Calculations on an oxygen–fluorine defect pair (O_S–F_S) in molybdenite (MoS2) [P63/mmc] (2H polytype, at the measured lattice, charge 0, Cs symmetry, local vibrational mode: the highest of 4) with HSE06 yield a wave number within the harmonic approximation of 546 1/cm. With PBEsol, we obtain for the band of the Si-O stretch of OH bonded to Si (the higher in wavenumber of 2 such; one mode per cell) at the reacting site after the step O-Ru(EtCp)* + N2H4 → O-Ru(NHNH2)* + EtCpH (earlier: Ru(EtCp)(dmpd) binds at O-H and loses dmpd as Hdmpd; dmpd = 2,4-dimethylpentadienyl) on α-cristobalite SiO2(101) surface with 4.9 single silanol groups per nm² (computational cell 1.6 nm² in area) (remark: such values missed their lab check in r2SCAN+rVV10; the product may have lower forms) a wave number (harmonic) of 977 1/cm. With HSE06 at r2SCAN's lattice, we obtain for a silicon–carbon defect pair (Si_Hf–C_O) in o-HfO2 [Pca21] (charge +4, at a 4-fold site of O, C1 symmetry, local vibrational mode: the 2nd highest of 5, mainly a stretch of O-C) (remark: its lab check passed, but had no case like this) a wave number within the harmonic approximation of 1446 1/cm. With PBEsol, we obtain for the band of the rock of CH3 bonded to In and Mo (the higher in wavenumber of 2 such; one mode per cell) at the reacting site after the step InMe3 → InMe2* + Me* on bare Mo(110) (1.1 nm² cell) (remark: such values missed their lab check in r2SCAN+rVV10; the product may have lower forms) a wave number (harmonic) of 589 1/cm. With PBEsol, we obtain for the band of the bend of GeH bonded to Ge and two Si (2 modes per cell) at the reacting site before the step Br* + H* → HBr(g) (at two bonded surface atoms (Ge-Br and Ge-H)) on otherwise H-covered Si(110) (1.3 nm² cell) an intensity-weighted mean harmonic frequency of 542 1/cm. Calculations on the band of the antisymmetric Hf-N stretch of NH2 bonded to Hf (mixed with the rock of NH2 bonded to Hf; the lower in wavenumber of 2 such; one mode per cell) at the reacting site after the step N-H* + N-Hf(NH2)3* → (N)2Hf(NH2)2* + NH3 (earlier: HfCl4 binds at N-H and loses Cl as HCl, then NH3 replaces the grafted group's Cl with NH2, releasing HCl (three times)) on β-Si3N4(0001) with 6.0 NH2 and 6.0 NH per nm² (1.5 nm² cell) with r2SCAN+rVV10 (remark: such values missed their lab check in r2SCAN+rVV10; the product may have lower forms) yield a wave number (harmonic) of 500 1/cm. With PBEsol at r2SCAN's lattice, we obtain for sulfur incorporated on the silicon sublattice (S_Si) in 4H-SiC (4H polytype, charge 0, Cs symmetry, local vibrational mode: the highest of 4 found about its light atoms, mostly of atoms other than the defect's S, in a phonon gap) (remark: its lab check passed, but had no case like this) a wave number within the harmonic approximation of 712 1/cm. With rev-vdW-DF2, we obtain for the band of the Mo-O stretch of O bonded to Mo (the higher in wavenumber of 2 such; one mode per cell) at the reacting site after the step S-H* + MoO2Cl2 → S-MoO2Cl* + HCl on fully passivated Ge(100)-2×1 with one SH on each dimer atom along one side of the row and one H on each along the other (computational cell 1.3 nm² in area) (remark: the product may have lower forms) a wave number (harmonic) of 973 1/cm. With rev-vdW-DF2, we obtain for the band of the scissor of AsH2 bonded to Si (one mode per cell) at the reacting site after the step AsH3(g) → AsH2* + H* (at the two atoms of one dimer (bare Si and bare Si)) on 2×1 reconstruction of clean Si0.75Ge0.25(001) (computational cell 2.4 nm² in area) (remark: the product may have lower forms) a wave number (harmonic) of 937 1/cm. With rev-vdW-DF2, we obtain for the band of the skeletal bend at C bonded to O and W (mixed with the skeletal bend at W bonded to five C and four Ru; the higher in wavenumber of 2 such; 5 modes per cell) at the reacting site after the step W(CO)6 → W(CO)5* + CO* on bare Ru(0001) surface (computational cell 1.0 nm² in area) (remark: such values missed their lab check in r2SCAN+rVV10; the product may have lower forms) an intensity-weighted mean harmonic frequency of 490 1/cm. Calculations on the band of the antisymmetric deformation of CH3 bonded to Si (6 modes per cell) at the reacting site after the step O-H* + SiMe3(NMe2) → O-SiMe3* + HNMe2 on AlN(10-10) with all Al on-top sites singly occupied by OH and all N on-top sites by H (computational cell 0.9 nm² in area) with rev-vdW-DF2 (remark: the product may have lower forms) yield an intensity-weighted mean harmonic frequency of 1420 1/cm. With r²SCAN, we obtain for a hydrogen–carbon defect pair (H_i–C_As) in AlAs (charge 0, C3v symmetry, local vibrational mode: the 4th highest of 9) a wave number within the harmonic approximation of 488 1/cm, a harmonic frequency with the defect's H replaced by D of 479 1/cm and a harmonic wavenumber ν̃ with the defect's carbon-12 atom replaced by carbon-13 of 478 1/cm. With PBEsol at r2SCAN's lattice, we obtain for a vacancy–carbon defect pair (Vac_O–C_O) in alpha-Al2O3 (charge -1, C1 symmetry, local vibrational mode: the 2nd highest of 2) (remark: its lab check passed, but had no case like this; may lie within the host's longitudinal optical band) a wave number within the harmonic approximation of 894 1/cm. Calculations on the band of the bend of OH bonded to Ga and In (the 3rd highest in wavenumber of 4 such; 2 modes per cell) at the reacting site before the step O-H* + O-AlCl2* → (O)2AlCl* + HCl (earlier: AlCl3 monomer binds at O-H and loses Cl as HCl) on amorphous InGaZnO4 with a surface OH density of 6.9 nm⁻² (computational cell 1.2 nm² in area) with r2SCAN+rVV10 (remark: such values missed their lab check in r2SCAN+rVV10; one small patch, and a learned potential made the glass; other bonds also changed, which the equation doesn't show) yield an intensity-weighted mean harmonic frequency of 849 1/cm and a harmonic wavenumber after deuteration (H → D) of 630 1/cm. With PBEsol at r2SCAN's lattice, we obtain for nitrogen incorporated on the oxygen sublattice (N_O) in MgO (charge +4, Cs symmetry, local vibrational mode: the 3rd highest of 4, mainly a stretch of Mg-N) (remark: its lab check passed, but had no case like this; may lie within the host's longitudinal optical band) a wave number within the harmonic approximation of 719 1/cm. With RPBE at r2SCAN's lattice, we obtain for a silicon–nitrogen defect pair (Si_Hf–N_O) in ordered Hf0.5Zr0.5O2 [Pc] (polar orthorhombic phase, Hf and Zr in alternate (001) planes, charge +2, at a 4-fold site of O, C1 symmetry, local vibrational mode: the 3rd highest of 4, mainly a stretch of O-Si) (remark: its lab check passed, but had no case like this) a wave number within the harmonic approximation of 817 1/cm.